DFT results

* aluminum gallium nitride AlGaN2 (P4/mmm), +0.5% [110] uniaxial strain: GGA-PBEsol unit cell dimension a 2.932 angstrom, length of lattice vector c 4.137 angstrom, ρ 5.823 g/cm3, average nearest-neighbour interatomic distance 2.067 angstrom, smallest first-neighbour distance of aluminum 2.067 angstrom, longest Al bond length in the first coordination shell 2.080 angstrom
* Mg-Mn-Ga-Sn compound MgMn6Ga2Sn4 (P6/mmm): GGA-PBE unit cell dimension a 5.359 angstrom, length of lattice vector c 8.771 angstrom
* copper nickel oxide Cu5NiO4 (Pmn2_1): PBE+U unit cell dimension a 9.963 angstrom, lattice constant b 5.270 angstrom, length of lattice vector c 4.656 angstrom
* zirconium titanium niobium nitride Zr4Ti2NbN7 (R-3m), (0001) plane strained biaxially by +1%: GGA-PBE unit cell dimension a 3.199 angstrom, length of lattice vector c 53.76 angstrom, ρ 6.812 g/cm3, average nearest-neighbour interatomic distance 2.236 angstrom, smallest first-neighbour distance of niobium 2.229 angstrom, longest Nb bond length in the first coordination shell 2.229 angstrom
* iridium platinum nickel silicide IrPt2NiSi4 (Pm): GGA-PBEsol unit cell dimension a 5.380 angstrom, lattice constant b 3.508 angstrom, length of lattice vector c 5.896 angstrom, ρ 11.24 g/cm3, average nearest-neighbour interatomic distance 2.367 angstrom, angle between the a and c axes of the conventional cell 90.45 degrees
* scandium cobalt germanide ScCo6Ge6 (P6/mmm): GGA-PBE unit cell dimension a 5.051 angstrom, length of lattice vector c 7.775 angstrom, ρ 8.065 g/cm3, average nearest-neighbour interatomic distance 2.454 angstrom [experiment: a = 5.056, c = 7.799 Å (HfFe6Ge6 type)]
* In3Al4P3As4 (R3m), -0.8% biaxial strain in the (0001) plane: GGA-PBEsol unit cell dimension a 4.041 angstrom, length of lattice vector c 70.35 angstrom, ρ 4.230 g/cm3, average nearest-neighbour interatomic distance 2.473 angstrom, smallest first-neighbour distance of indium 2.508 angstrom, longest In bond length in the first coordination shell 2.557 angstrom
* tin zinc oxide Sn7ZnO8 (Pmm2), (001) plane strained biaxially by -1%: r2SCAN+D3(BJ) unit cell dimension a 3.777 angstrom, lattice constant b 7.485 angstrom, length of lattice vector c 9.570 angstrom, ρ 6.287 g/cm3, average nearest-neighbour interatomic distance 2.149 angstrom, smallest first-neighbour distance of oxygen 1.991 angstrom
* Cd2CuO3 (Immm), +1% biaxial strain in the (100) plane: GGA-PBEsol unit cell dimension a 3.134 angstrom, lattice constant b 3.799 angstrom, length of lattice vector c 12.25 angstrom, ρ 7.660 g/cm3, average nearest-neighbour interatomic distance 2.052 angstrom, smallest first-neighbour distance of copper 1.899 angstrom
* TaTiRu3Co3 (P4mm): r²SCAN unit cell dimension a 3.724 angstrom, length of lattice vector c 7.451 angstrom, ρ 11.39 g/cm3, average nearest-neighbour interatomic distance 2.574 angstrom, smallest first-neighbour distance of cobalt 2.545 angstrom, longest Co bond length in the first coordination shell 2.671 angstrom
* rock-salt ZrC (Fm-3m), at 15 GPa: GGA-PBEsol unit cell dimension a 4.584 angstrom, ρ 7.118 g/cm3, average nearest-neighbour interatomic distance 2.292 angstrom, smallest first-neighbour distance of carbon 2.292 angstrom, longest C bond length in the first coordination shell 2.292 angstrom, volume change -5.518 % [experiment: ZrC (Fm-3m) at ambient pressure: a = 4.694 Å; ZrC (face-centred cubic, Fm-3m) at ambient pressure: density 6.66 g/cm³ (theoretical density)]
* AlBN2 (Pmm2): r2SCAN+rVV10 unit cell dimension a 2.752 angstrom, lattice constant b 6.291 angstrom, length of lattice vector c 4.988 angstrom, ρ 2.531 g/cm3, average nearest-neighbour interatomic distance 1.532 angstrom, smallest first-neighbour distance of nitrogen 1.411 angstrom
* Mo-Fe-Ga compound MoFeGa (I4mm), +3.6% [001] uniaxial strain: GGA-PBEsol (remark: doubtful) unit cell dimension a 2.796 angstrom, length of lattice vector c 10.02 angstrom, ρ 9.396 g/cm3, average nearest-neighbour interatomic distance 2.502 angstrom, smallest first-neighbour distance of gallium 2.485 angstrom, longest Ga bond length in the first coordination shell 3.096 angstrom
* magnesium zinc telluride MgZnTe2 (P-4m2), (110) plane strained biaxially by +1.6%: GGA-PBE unit cell dimension a 4.465 angstrom, length of lattice vector c 6.491 angstrom, ρ 4.427 g/cm3, average nearest-neighbour interatomic distance 2.734 angstrom, smallest first-neighbour distance of magnesium 2.815 angstrom, longest Mg bond length in the first coordination shell 2.815 angstrom
* Ag-Ni-Sn compound Ag5NiSn2 (Pmm2): LDA unit cell dimension a 4.588 angstrom, lattice constant b 5.680 angstrom, length of lattice vector c 5.103 angstrom, ρ 10.43 g/cm3, average nearest-neighbour interatomic distance 2.767 angstrom
* hafnium titanium sulfide HfTiS4 (P-3m1), +1.2% [0001] uniaxial strain: PBE+D3(BJ) unit cell dimension a 3.491 angstrom, length of lattice vector c 11.41 angstrom, ρ 4.890 g/cm3, average nearest-neighbour interatomic distance 2.478 angstrom, smallest first-neighbour distance of titanium 2.440 angstrom, longest Ti bond length in the first coordination shell 2.440 angstrom